DFT results

Task: estimate the DFT-PBE result for Ga3InPSb3 in Cm, No. 8 (remark: doubtful: it includes the strain energy of another functional's geometry).
Answer: E_mix (ref. In4PSb3 and Ga4PSb3, both Cm) 27.29 meV per atom